compound	space group	method	K0 [GPa]
Co3NiPt5	I4mm	r²SCAN	230
Pt2Sr3O7	No. 36	r²SCAN	143